Calculated properties

formula & space group & system & functional & result & experiment \\
\hline
Cs2CoO3 & C2/m & - & r2SCAN+U & crystallographic density D_x 4.65 g/cm3 & - \\
BiFeO3 & P2/c & - & DFT-r2SCAN & crystallographic density D_x 6.10 g/cm3; formation energy with respect to competing phases 66 meV per atom; cohesive energy of the solid 4.51 eV per atom & BiFeO3 (rhombohedral R3c): density = 8.33 g/cm³ (powder, X-ray density, XRD Rietveld) \\
orthorhombic perovskite NaOsO3 & - & - & r2SCAN+rVV10 & crystallographic density D_x 8.11 g/cm3; formation energy with respect to competing phases 9 meV per atom; cohesive energy of the solid 5.13 eV per atom & - \\
cubic CoO & Fm-3m & - & r2SCAN+U & crystallographic density D_x 6.43 g/cm3 & density = 6.47 g/cm³ (293 K) \\
CrCO3 & C2/m & - & r2SCAN+U & crystallographic density D_x 2.70 g/cm3; formation energy with respect to competing phases 245 meV per atom & - \\
KCuZrSe3 & Cmcm & - & r2SCAN+rVV10 & crystallographic density D_x 5.03 g/cm3; formation energy with respect to competing phases -56 meV per atom; cohesive energy of the solid 4.51 eV per atom & - \\
Ruddlesden–Popper NaSmTiO4 & P4/nmm & - & DFT-r2SCAN & crystallographic density D_x 5.35 g/cm3; formation energy with respect to competing phases 8 meV per atom & - \\
Ni8Te & I4/mmm & - & r2SCAN+rVV10 & crystallographic density D_x 9.70 g/cm3; cohesive energy of the solid 4.58 eV per atom; DOS at the Fermi level 1.118 per eV per atom & - \\
ZnMnCl4 & Cmcm & - & r2SCAN+U+rVV10 & crystallographic density D_x 3.21 g/cm3; formation energy with respect to competing phases 25 meV per atom & - \\
TiInSn & Pbam & ISPIN = 1 & DFT-r2SCAN & crystallographic density D_x 7.04 g/cm3; cohesive energy of the solid 3.60 eV per atom; DOS at the Fermi level 0.639 per eV per atom & - \\
Na2CdO2 & P42/nmc & - & DFT-r2SCAN & crystallographic density D_x 4.21 g/cm3; formation energy with respect to competing phases 106 meV per atom; cohesive energy of the solid 3.02 eV per atom & - \\
Li3ZnH5 & I4/mcm & - & DFT-r2SCAN & crystallographic density D_x 1.86 g/cm3; cohesive energy of the solid 2.22 eV per atom & - \\